Simulation summary

## amorphous In-Ga-Zn oxide (In:Ga:Zn = 1:3:6), In atom (bonded to 4 O; to 5 O without the defect; 3.06 Å from the defect) at an O vacancy holding two H (charge +2; as one H on metal and a hydroxyl; the missing O was bonded to 1 In, 1 Ga and 2 Zn; nearest metals Ga at 1.9 Å, Zn at 2.0 Å, Zn at 2.2 Å, In at 3.1 Å and Ga at 3.5 Å)
r2SCAN results
remark: not checked against measurements; a learned potential made the glass; without the cell's charged background, about 0.2 eV higher per unit of positive charge; with the core hole its sign may differ
initial-state In 1s binding-energy shift (relative to its element's mean in the defect-free film): 0.85 eV
initial-state In 1s binding-energy shift (relative to the same atom without the defect): 0.56 eV

## amorphous InGaZnO_x (In/Ga/Zn molar ratio 4/2/3), In atom (bonded to 6 O; 3.80 Å from the defect) at an O vacancy holding one H (charge +1; as H on metal; the missing O was bonded to 2 In and 1 Zn; nearest metals In at 2.0 Å, Zn at 2.1 Å, In at 2.1 Å, Ga at 3.5 Å and In at 3.5 Å)
r2SCAN results
remark: not checked against measurements; a learned potential made the glass; without the cell's charged background, about 0.2 eV higher per unit of positive charge; with the core hole its sign may differ
initial-state In 1s binding-energy shift (relative to its element's mean in the defect-free film): 0.14 eV
initial-state In 1s binding-energy shift (relative to the same atom without the defect): 0.08 eV

## low-density a-InGaZnO4 (ρ = 4.75 g/cm³), In atom (neighbours O at 2.09, 2.16, 2.19 and 2.27 Å; H at 1.79 Å; nearest metal Ga at 2.99 Å; 1.79 Å from the defect) at an O vacancy holding two H (charge 0; as two H on metals; the missing O was bonded to 2 In, 1 Ga and 1 Zn; nearest metals In at 2.0 Å, Ga at 2.3 Å, In at 2.5 Å, Zn at 2.5 Å and Zn at 3.4 Å)
r2SCAN results
remark: not checked against measurements; a learned potential made the glass; with the core hole its sign may differ
initial-state In 1s binding-energy shift (relative to its element's mean in the defect-free film): 0.44 eV
initial-state In 1s binding-energy shift (relative to the same atom without the defect): 0.09 eV

## In-Zn-O in the amorphous phase (In:Zn at. ratio 5:1), In atom (bonded to 6 O; 3.25 Å from the defect) at an O vacancy (charge 0; the missing O was bonded to 3 In; nearest metals In at 1.9 Å, In at 2.5 Å, In at 2.5 Å, In at 3.1 Å and In at 3.3 Å)
r2SCAN results
remark: not checked against measurements; a learned potential made the glass; it may ionize in a larger cell; with the core hole its sign may differ
initial-state In 1s binding-energy shift (relative to its element's mean in the defect-free film): 0.46 eV
initial-state In 1s binding-energy shift (relative to the same atom without the defect): 0.08 eV